Within DFT-r2SCAN, PdCo3Ge4 (#12) is found to have a K0 of 162 GPa.